{"compound": "methylated amorphous SiO2 with 2.8 Si-CH3/nm² and 1.4 OH/nm² (model of SiOCH)", "system": "reaction Ru(tmm)(CO)3 → Ru(tmm)(CO)2* + CO (Ru(tmm)(CO)3 = tricarbonyl(trimethylenemethane)ruthenium) at a full inhibitor layer of butyltrihydroxysilane (bound by Si(nBu)(OH)3 → SiC4H11O3* + H*; 2.8 per nm²), 1.45 nm² supercell, gas pressure 10 Pa", "method": "transition-state theory on optB88-vdW//r2SCAN+rVV10", "remark": "not checked against measurements; a surface atom is drawn up, over an unknown barrier; an unconfirmed saddle; one patch of a glass that a learned potential made; the slab may have a lower form; with estimated vibrations", "log10 of the rate constant of the reaction from the adsorbed state in s⁻¹ (250 °C)": -6.3}
{"compound": "a-Si3N4 with 4.3 NH2/nm² and 4.3 NH/nm²", "system": "reaction N-H* + Ru(tmm)(CO)3 → N-Ru(CO)3(tmm·H)* (Ru(tmm)(CO)3 = tricarbonyl(trimethylenemethane)ruthenium) at a full inhibitor layer of benzenethiol (bound by PhSH + NH2* → C6H5S* + NH3; 3.4 per nm²), 1.16 nm² supercell, gas pressure 10 Pa", "method": "transition-state theory on optB88-vdW//r2SCAN+rVV10", "remark": "not checked against measurements; from a constrained structure, not a true saddle; its edge-sharing tetrahedra may be unusually reactive; one patch of a glass that a learned potential made; the slab has a lower form; with estimated vibrations", "log10 of the rate constant of the reaction from the adsorbed state in s⁻¹ (250 °C)": -24.1}
{"compound": "a-HfO2 (6.7 OH/nm²)", "system": "reaction O-[C8H11O2Si]* + Hf(NMe2)4 → O-Hf(NMe2)3* + [C8H11O2Si]NMe2* (Hf(NMe2)4 = tetrakis(dimethylamido)hafnium) at a full inhibitor layer of trimethoxy(phenyl)silane (bound by SiPh(OMe)3 + H* → SiC8H11O2* + CH4O; 2.5 per nm²), 1.19 nm² supercell, gas pressure 10 Pa", "method": "transition-state theory on optB88-vdW//r2SCAN+rVV10", "remark": "not checked against measurements; from a constrained structure, not a true saddle; one patch of a glass that a learned potential made; with estimated vibrations", "log10 of the rate constant of the reaction from the adsorbed state in s⁻¹ (250 °C)": -37.3}
{"compound": "Ru (0001), bare", "system": "reaction Ru(dmbd)(CO)3 → Ru(dmbd)(CO)2* + CO* (Ru(dmbd)(CO)3 = tricarbonyl(2,3-dimethylbutadiene)ruthenium) at a full inhibitor layer of ethanol (bound by EtOH → C2H5O* + ½ H2; 5.7 per nm²), less one molecule per cell,, 1.57 nm² supercell, gas pressure 10 Pa", "method": "transition-state theory on optB88-vdW//r2SCAN+rVV10", "remark": "not checked against measurements; from a constrained structure, not a true saddle; the inhibitors move aside, over an unknown barrier; the rate leaves out the wait in a deeper state, so may be far too fast; the top may be a constrained point on the way into the layer; with estimated vibrations", "log10 of the rate constant of the reaction from the adsorbed state in s⁻¹ (250 °C)": -4.7}
{"compound": "a-Al2O3 (7.2 OH/nm²)", "system": "reaction [C5HF6O2]* + MoCl5 → Cl* + [C5HF6O2]MoCl4 at a full inhibitor layer of hexafluoroacetylacetone (enol) (bound by Hhfac + OH* → C5HO2F6* + H2O; 2.7 per nm²), less one molecule per cell,, 1.11 nm² supercell, gas pressure 10 Pa", "method": "transition-state theory on rev-vdW-DF2//r2SCAN+rVV10", "remark": "not checked against measurements; from a constrained structure, not a true saddle; one patch of a glass that a learned potential made; the slab has a lower form; the true top may be higher; with estimated vibrations", "log10 of the rate constant of the reaction from the adsorbed state in s⁻¹ (400 °C)": 3.8}
{"compound": "W (110), bare", "system": "reaction Ru(EtCp)2 → Ru(EtCp)* + EtCp* (Ru(EtCp)2 = bis(ethylcyclopentadienyl)ruthenium) at a full inhibitor layer of bis(dimethylamino)dimethylsilane (bound by SiMe2(NMe2)2 → SiC4H12N* + C2H6N*; 1.3 per nm²), 1.48 nm² supercell, gas pressure 10 Pa", "method": "transition-state theory on optB88-vdW//r2SCAN+rVV10", "remark": "not checked against measurements; from a constrained structure, not a true saddle; the inhibitors move aside, over an unknown barrier; with estimated vibrations", "log10 of the rate constant of the reaction from the adsorbed state in s⁻¹ (250 °C)": -10.9}
{"compound": "Mo (110), bare", "system": "reaction [C4H10O3P]* + Mo(cht)(CO)3 → [C4H10O3P]Mo(cht)(CO)2* + CO (Mo(cht)(CO)3 = tricarbonyl(cycloheptatriene)molybdenum) at a full inhibitor layer of butylphosphonic acid (bound by BuPO3H2 → PC4H10O3* + ½ H2; 5.9 per nm²), 1.54 nm² supercell, gas pressure 10 Pa", "method": "transition-state theory on optB88-vdW//r2SCAN+rVV10", "remark": "not checked against measurements; from a constrained structure, not a true saddle; with estimated vibrations", "log10 of the rate constant of the reaction from the adsorbed state in s⁻¹ (250 °C)": -56.6}